HISS run on •N≡Ga2Al dangling bond with an added F, near the interface of Si3N4 on polar-face Al0.25Ga0.75N, 1.1 Å deep in Al0.25Ga0.75N, interface 2, N-face (000-1) Al0.25Ga0.75N/Si3N4 (remark: one site in one model; shallow levels aren't counted; a lower structure may be missing; the passivant doesn't stay bonded at the defect; the defect moves or rebonds away from this site; a nearby site is lower; a lower state of another sort isn't counted; its depth differs with its charge) finished: thermodynamically stable charge state for E_F at the Al0.25Ga0.75N valence band maximum = 0.00 e, charge state with the lowest formation energy for E_F at the CBM of Al0.25Ga0.75N = -2 e
r2SCAN run on an N vacancy near the interface of Al2O3 on Al0.25Ga0.75N(0001), 1.5 Å into the Al0.25Ga0.75N from interface 1, the Ga face, (0001), of Al0.25Ga0.75N against Al2O3 (remark: one site in one model; shallow levels aren't counted; the defect moves or rebonds away from this site; a lower state of another sort isn't counted) finished: thermodynamically stable charge state for E_F at the Al0.25Ga0.75N valence band maximum = 3 e, charge state with the lowest formation energy for E_F at the CBM of Al0.25Ga0.75N = 1 e
TASK run on Al vacancy near the interface of SiO2 on the polar faces of Al0.25Ga0.75N, IF 1, metal-face (0001) Al0.25Ga0.75N against SiO2, depth 5.9 Å in Al0.25Ga0.75N, NN: 4 N (remark: one site in one model; shallow levels aren't counted; the defect moves or rebonds away from this site; a broken-symmetry spin state) finished: thermodynamically stable charge state for E_F at the Al0.25Ga0.75N valence band maximum = 3 e, charge state with the lowest formation energy for E_F at the CBM of Al0.25Ga0.75N = -3 e